Computed values

crystal  space group  method  ΔHf [eV per atom]
MnCo3  No. 123  PBEsol  0.1